Task: estimate the HSE06 ΔSCF on r²SCAN geometries result for a nearest-neighbor Mg_{C}–Sn_{C} pair in C (space group Fd-3m, #227) (charge -2, atom: Mg with 9 C at 1.81 to 2.24 Å and 1 Sn at 2.29 Å, part of the defect) (remark: such values missed their lab check, which had only other elements; one k-point can split like atoms by about 0.3 eV; the frozen core may make Mg's shifts 10 to 20% too large).
Answer: Mg 2p binding energy minus that of magnesium substituting for carbon in charge state -2 2.19 eV

Task: estimate the PBEsol ΔSCF on r²SCAN geometries result for a nearest-neighbor Mg_{Ti}–H_{i} pair in rutile (TiO2) (charge -1, atom: Mg with 6 O at 2.02 to 2.07 Å, part of the defect) (remark: such values missed their lab check, which had only other elements; the frozen core may make Mg's shifts 10 to 20% too large).
Answer: Mg 2p binding energy minus that of magnesium substituting for titanium in charge state -2 0.02 eV

Q: What does PBEsol ΔSCF on r²SCAN geometries give for a nearest-neighbor Mg_{Ga}–V_{P} pair in GaP (charge -2, atom: Mg with 3 P at 2.52 to 2.62 Å and 1 Ga at 2.87 Å, part of the defect) (remark: such values missed their lab check, which had only other elements; one k-point can split like atoms by about 0.3 eV; the frozen core may make Mg's shifts 10 to 20% too large)?
A: The Mg 2p binding energy minus that of magnesium substituting for gallium in charge state -1 is 0.47 eV.

Task: estimate the r²SCAN ΔSCF result for Co_{Mg} in MgO (charge +1, atom: Mg with 6 O at 2.08 to 2.25 Å, 4.2 Å from the defect) (remark: such values missed their lab check, which had only other elements; the ground state's spin is unsure; the frozen core may make Mg's shifts 10 to 20% too large).
Answer: Mg 2p core-level shift relative to the perfect crystal 0.46 eV, initial-state contribution to the Mg 2p core-level shift relative to the perfect crystal 0.49 eV and core-hole screening component of the magnesium 2p XPS chemical shift vs. the defect-free crystal -0.03 eV